thermal atomic layer deposition of Ni on Ni(111) using Ni(iPr-dad)2 followed by HCOOH, doses: 10 Pa for 2 s then 100 Pa for 10 s, with 5 s purges, iPr-dad: 1,4-diisopropyl-1,4-diazabutadiene | a mean-field microkinetic model on RPBE//rev-vdW-DF2 (worse than guessing on published processes) (remark: this model missed its lab check; the model has no sink for the precursor's carbon, so any that stays limits growth; no growth of Ni; that may be false, as this functional puts deposition too far uphill) | net growth per cycle of nickel at a deposition temperature of 100 °C: 0.00 atoms/nm² | net growth per cycle of nickel at a deposition temperature of 200 °C: 0.00 atoms/nm² | net growth per cycle of nickel at a deposition temperature of 300 °C: 0.00 atoms/nm² | net growth per cycle of nickel at a deposition temperature of 400 °C: 0.00 atoms/nm²